DFT results

GaAl3In4S2Se6 [P3m1] by PBE+D3(BJ) → volume 25.9 Å³ per atom
ordered GeS0.5Se0.5, nanosheet by revPBE → electron affinity 3.14 eV
ordered W0.5Mo0.5O3 [Pmc21], nanosheet, 2 monolayers by HSE06@PBE (remark: doubtful) → ionization energy 8.76 eV
SnNa3, (100)-oriented film, roughly 10 Å in thickness, outermost Na sites occupied by Zr by GGA-PBEsol → theoretical band gap 0.00 eV
Zr5HfN6 [C2/m], neutral zirconium monovacancy (site 2 of 3), relative to the pure elements, supercell of 24 atoms by PET-OMat-S (machine-learned potential) → formation energy 2.69 eV
Al2GaPAs2(11-20) surface [P3m1], 4.0 Å thick layer by GGA-PBEsol → ionization energy 5.61 eV
Au3Pd2(100) surface [C2/m], 8.1 Å thick layer by rev-vdW-DF2 (remark: doubtful) → density of states within about 0.2 eV of the Fermi level 0.575 states/eV per atom
ordered Zr0.5Ti0.5Si(100) surface [Pmn21], 3.7 Å thick layer by GGA-PBE → work function 3.76 eV